When Mg2ZnSe2S in Cmc21 is calculated with DFT-r2SCAN, the elastic constant (C44) is 20.1 GPa, the elastic constant (C55) is 19.6 GPa and the elastic constant (C66) is 20.7 GPa.